m-ZrO2, vacancy-Ga pair (VO–GaZr), charge 0, spin 1/2, on the O site with 3 Zr at a mean 2.09 Å, about C1 symmetry, nucleus: Zr with 6 O at 2.04 to 2.26 Å, with the most spin; DD-PBE0 on HSE06 geometries (remark: hardly checked against measurements for such a metal; this charge is never the stable one; the orbital term is left out, and may be large; the isotropic part lacks core polarization); Zr-91 spin-dipolar hyperfine constant A_dip (A∥ = A_iso + 2A_dip) -13.1 MHz